Crystal & Symmetry & System & Functional & Remark & Result \\
\hline
(1 1 2)-oriented monoclinic La₃Pd₄In₇ surface & C2/m, no. 12 & - & r2SCAN+rVV10 & - & specific surface energy 1.06 J m-2 \\
RuB31N32 & Imm2 & - & r2SCAN+rVV10 & the magnetic order is undecided & magnetization M 0.02 μ_B/atom \\
(1 0 2)-oriented orthorhombic ZrGeTe₃ surface & Pnma, no. 62 & - & r²SCAN & - & specific surface energy 0.07 J m-2 \\
Zn8MnAl15O32 & C2/m & - & r2SCANh & - & calculated bandgap 2.22 eV \\
LiRhO2 & Fd-3m & - & r2SCAN+rVV10 & - & K0 137 GPa \\
monoclinic Cu₂CdGeTe₃S & Cm, no. 8 & temperature: 300 & r²SCAN & - & c-axis κ_lat at 300 K from first-principles Boltzmann transport (r²SCAN) 3.76 W/m·K \\
(1 1 0)-oriented cubic ordered Cd₀.₇₅Zn₀.₂₅Se surface & P-43m, no. 215 & - & band alignment in G0W0 (on r2SCAN's bands) & - & ionization energy (G0W0) 6.85 eV; electron affinity χ of the lowest-energy surface from G_0W_0 4.96 eV \\
(0 1 0)-oriented wurtz-stannite Ag₂CdGeS₄ surface & - & - & band alignment (HSE06, as a correction to r2SCAN+rVV10) & - & lower of the HSE06 electron and hole injection barriers from InP -0.18 eV; hole barrier height Φh from InP (HSE06, most stable facet) 0.55 eV; ΔEc relative to InP (HSE06, most stable surface) -0.18 eV \\
tetragonal K₂HgO₂ & I4/mmm, no. 139 & - & r2SCAN+rVV10 & - & shear modulus μ 16 GPa; tensile modulus 43 GPa \\
(3 0 1)-oriented tetragonal Th₂ScGa₂ surface & P4/mbm, no. 127 & - & r²SCAN & - & specific surface energy 1.44 J m-2 \\
Cu2CdO4 & I41/a & - & r²SCAN & - & electron effective mass for density of states calculations 3.21 m0; density of states effective mass of holes mdh 3.51 m0; smallest vertical gap to the next band up among states near the conduction band edge 0.82 eV; minimum directional electron effective mass 1.52 m0; maximum directional electron effective mass 5.36 m0; energy separation between the CBM and the opposite-spin conduction band edge 0.00 eV \\
tetragonal NaLaPb₂ & P4/mmm, no. 123 & - & LDA & - & average volume per atom 27.6 Å³ per atom \\